1. Li3Al3H4 [R-3m], no spin: r2SCAN+rVV10 cell volume per atom 10 Å³/atom
2. rhombohedral AsC3Sb5 [R-3m]: r2SCAN+rVV10 cell volume per atom 24 Å³/atom
3. triclinic GeO2Si2 [P1]: r2SCAN cell volume per atom 17 Å³/atom
4. orthorhombic lithium barium nickel nitride LiBa3Ni2N3 [Cccm]: r2SCAN cell volume per atom 19 Å³/atom
5. tetragonal Ti-Mn-Cu compound Ti8MnCu7 [P4mm]: r2SCAN cell volume per atom 14 Å³/atom
6. orthorhombic lanthanum iridium oxide LaIrO3 [Pnma]: HSE06 cell volume per atom 13 Å³/atom
7. GaHfF7 [Pca21]: r2SCAN+rVV10 cell volume per atom 12 Å³/atom
8. monoclinic lanthanum aluminum tungsten nitride La2AlWN5 [P21/c]: r2SCAN cell volume per atom 15 Å³/atom